| Compound | Case | Functional | Remark | Segregation energy of Y dopants from mid-film sites (negative if energetically favourable) [eV per Y] |
|---|---|---|---|---|
| M-phase (P21/c) Hf0.5Zr0.5O2 (001) film with 6 layers of metal ions and vacuum on both sides | Hf and Zr in alternate planes, 2×1 cell, bare, doped with 2 Y for Hf and 1 O vacancy per 53 Å² cell, dopants in the second cation layer at the face with the lower vacuum level before doping | LDA on r2SCAN+rVV10 geometries | the same calculation in r2SCAN+rVV10 missed its lab check | -0.096 |